[harmonic transition-state theory on r2SCAN+rVV10//rev-vdW-DF2] surface reaction SiCl₂N(C(CH₃)(NCH(CH₃)₂))(CH(CH₃)₂)(ads) → iPr-amd(ads) + SiCl₂(ads) on the Ni/Si termination of NiSi(111), iPr-amd: N,N'-diisopropylacetamidinate (remark: the same calculation in rev-vdW-DF2 missed its lab check on barriers): log10(k1/s⁻¹), forward step, T = 200 °C = 2.1, log10(k1/s⁻¹), forward step, T = 300 °C = 3.9, log10(k1/s⁻¹), forward step, T = 400 °C = 5.2, log10 of the site-normalized backward rate constant in s⁻¹ at unit coverages, 300 °C = -3.1
[harmonic transition-state theory on r2SCAN+rVV10//rev-vdW-DF2] NO* dissociation to N* and O* on the Ru(101̄5) surface (remark: the same calculation in rev-vdW-DF2 missed its lab check on barriers): log10(k1/s⁻¹), forward step, T = 200 °C = 12.6, log10(k1/s⁻¹), forward step, T = 300 °C = 12.7, log10(k1/s⁻¹), forward step, T = 400 °C = 12.7, log10 of the site-normalized backward rate constant in s⁻¹ at unit coverages, 300 °C = -6.7